Q: What does r²SCAN give for monoclinic InPd$_{2}$Ba$_{2}$ in C2/c?
A: The real part of the relative permittivity at 633 nm is -4.8 and the Im(ε) at 633 nm is 14.

Task: estimate the HSE result for NaBa3AuO6 in R-3c.
Answer: theoretical bandgap energy 3.6 eV

Task: estimate the r²SCAN result for rhombohedral SnAu$_{3}$Ca$_{4}$ in R-3m.
Answer: interband imaginary permittivity ε″ at 3 eV 4.5 and interband imaginary permittivity ε″ at 5 eV 4.8

Task: estimate the r²SCAN result for monoclinic Re$_{6}$Ba$_{16}$O$_{37}$ in C2/m.
Answer: volume 16 A^3/atom

Q: What does r²SCAN give for CrFeIr2 in Pmm2?
A: The volume dependence of the magnetic moment, ∂ln m/∂ln V is 1.40 and the hydrostatic bulk modulus is 223 GPa.

Task: estimate the r2SCAN shifted to the HSE06 gap + spin-orbit coupling result for orthorhombic Th$_{2}$BeSrN$_{4}$ in Cmcm.
Answer: theoretical E$_{onset}$ − E$_{g}$ 0.90 eV, direct absorption onset at α = 10 μm⁻¹ 3.41 eV, optical absorption coefficient for vertical transitions at a wavelength of 589 nm 0.00 per μm and ideal solar cell efficiency for a 0.5 μm thick absorber with direct absorption only 8.2 %

Task: estimate the r²SCAN result for tetragonal AgMg$_{3}$La$_{4}$ in P4/mmm.
Answer: shear elastic modulus 19.5 GPa, E 50.0 GPa, Poisson's coefficient ν 0.28, density 5.02 g/cc, hydrostatic bulk modulus 37.8 GPa and universal anisotropy 2.0

Task: estimate the r2SCAN+rVV10 result for monoclinic HgC$_{4}$N$_{2}$H$_{4}$Br$_{2}$ in C2/m.
Answer: bulk elastic modulus 19 GPa

Task: estimate the r²SCAN result for Heusler AlTiCu$_{2}$.
Answer: C11 192 GPa, C12 129 GPa and C44 111 GPa

Q: What does r2SCAN+rVV10 shifted to the HSE06 gap give for trigonal CeLiRbCl$_{6}$ in P-31c?
A: The refractive index for 589 nm light polarised normal to the c axis is 1.80 and the c-axis refractive index at 589 nm is 1.76.

Q: What does r²SCAN give for rhombohedral GaAu$_{2}$Sr in R-3m?
A: The theoretical E$_{gap}$ with SO coupling is 0.00 eV.

Task: estimate the r2SCAN+rVV10 result for Sr2Ag2BiSb in P-6m2.
Answer: minimum Ag–Bi interatomic distance 2.78 angstrom, minimum Ag–Sb interatomic distance 2.78 angstrom and minimum Sr–Sb interatomic distance 3.50 angstrom

Q: What does r²SCAN give for tetragonal Ir$_{2}$NbTaSr in I-4m2?
A: The Ta NQCC (absolute value) is 2098 MHz, the highest Ta NQR frequency is 450 MHz, the electric field gradient V$_{zz}$ at Nb is 10.7 ×10²¹ V/m², the EFG asymmetry parameter η at the Nb site is 0.00, the Nb NQCC (absolute value) is 82.4 MHz and the highest Nb NQR frequency is 13.7 MHz.

Task: estimate the r²SCAN result for Rb2TiSi3O9 in P63/m.
Answer: m$_{e}$* 5.10 m0

Q: What does r²SCAN give for monoclinic Zn$_{2}$Au$_{4}$Cu$_{5}$ in P2/m?
A: The total DOS at the Fermi energy calculated with SOC is 0.29 per eV per atom.

Q: What does r²SCAN give for rhombohedral Pd$_{9}$LaBa$_{2}$ in R-3m?
A: The ratio of absorption cross-section to particle volume for a small sphere suspended in water at wavelengths of 400 to 700 nm is 15 μm²/μm³ and the ratio of absorption cross-section to particle volume for a small sphere suspended in water at wavelengths of 700 to 1350 nm is 4.5 μm²/μm³.